When Au3Ag4 (space group Immm) (+3.6% uniaxial strain along [010]) is calculated with r2SCAN meta-GGA, the first-shell Ag bond distance (max.) is 2.953 Å and the mean ε<sub>trans</sub> is -1.387 %.